Calculated properties

* Cl$_8$In$_2$V$_3$ (R-3m, rhombohedral): hybrid DFT (HSE06) theoretical direct band gap 2.86 eV
* La2ScZr4S10 (C2/m): DFT (r2SCAN) bulk modulus 92 GPa
* In$_2$Li$_3$Pt$_2$Y (R-3m, rhombohedral): DFT (r2SCAN) average volume per atom 18.8 A^3/atom
* Hf2TiO6 (C2/c): r²SCAN+U volumetric mass density 8.49 g/cc, E$_{hull}$ (compound itself excluded from the hull) 51 meV per atom
* Bi$_4$Se$_5$Te (P2/m, monoclinic): r²SCAN+rVV10 average volume per atom 30.0 A^3/atom
* Co$_2$Ge$_2$Sm(001) (I4/mmm, tetragonal): RPBE H adsorption energy (RPBE) -0.18 eV, S adsorption energy (RPBE) -2.57 eV, hydrogen adsorption energy minus sulfur adsorption energy calculated with the RPBE functional 2.40 eV
* KNaB2Te2O10 (Pna21), (100) surface: DFT (r2SCAN) E$_{vac}$ − E$_{VBM}$ 6.20 eV
* AsGa$_4$Sb$_3$ (P-43m, cubic): hybrid DFT (HSE06) theoretical energy band gap 0.47 eV [experiment: GaAs0.25Sb0.75 (alloy, F-43m): band gap = 0.68 eV (polycrystal, 300 K, optical)]
* Mn2NiSn (F-43m): DFT (r2SCAN) theoretical energy band gap 0.00 eV
* Ba$_2$InLuTe$_5$ (Cmc2$_1$, orthorhombic): r²SCAN+rVV10 volumetric mass density 6.17 g/cc, E$_{hull}$ (compound itself excluded from the hull) -4 meV per atom, cohesive energy E$_c$ 4.20 eV atom⁻¹
* BeMoO4 (I-4): DFT (r2SCAN) ΔH$_f$ -2.36 eV atom⁻¹
* La$_2$O$_6$W(130) (Ccce, orthorhombic): DFT (r2SCAN) surface energy 0.82 J m⁻²